When selenium-site nitrogen in rhombohedral MgCdTeSe in R3m is calculated with r2SCAN+rVV10 with HSE06 band edges, the acceptor ionization energy (0/−1) is 0.11 eV and the (0/−1) acceptor level below the conduction band is 1.72 eV.
We ran DFT-r2SCAN on C on O's site next to Nb on Zr's site in monoclinic ZrO2 in P21/c (remark: C_O–Nb_Zr(+7) may not be converged; the host may rearrange around C_O–Nb_Zr(+5); C_O–Nb_Zr(+5) may not be converged) and found that its (+7/+5) transition level above the valence band is 1.41 eV.
We ran DFT-HSE06 on interstitial H in Sr2ScGaO5 in Ima2 and found that its (+1/−1) transition level above the valence band is 2.93 eV and its (+1/−1) transition level below the conduction band is 1.57 eV.
When a vacant oxygen site in rhombohedral LiNbO$_2$ in R3m (at (0, 0, 0.59), Wyckoff 3a) is calculated with DD-RSH-CAM, the acceptor ionization energy (0/−1) is 1.85 eV, the (0/−1) acceptor level below the conduction band is 0.78 eV, the (−1/−2) double acceptor level above the valence band is 2.41 eV and the (−1/−2) double acceptor level below the conduction band is 0.23 eV.
We ran DFT-r2SCAN on the yttrium-tantalum pair (Y$_\text{Hf}$–Ta$_\text{Hf}$) in monoclinic HfO$_2$ and found that its acceptor ionization energy (0/−1) is 4.07 eV and its (−1/−2) double acceptor level above the valence band is 4.54 eV.
When the carbon-silicon pair (C$_\text{i}$–Si$_\text{C}$) in diamond (C) is calculated with DFT-r2SCAN, the (+1/0) donor level above the valence band is 0.44 eV and the (0/−2) transition level above the valence band is 3.33 eV.
We ran DFT-r2SCAN on the chlorine-chlorine pair (Cl$_\text{O}$–Cl$_\text{O}$) in cuprite (Cu$_2$O) and found that its acceptor ionization energy (0/−1) is 0.59 eV and its (−1/−2) double acceptor level above the valence band is 1.04 eV.
We ran DFT-HSE06 on selenium-site nitrogen in orthorhombic BaLaAuTeSe$_2$ in Cmcm (remark: further charges may be stable) and found that its (+1/−1) transition level above the valence band is 0.20 eV and its (+1/−1) transition level below the conduction band is 1.56 eV.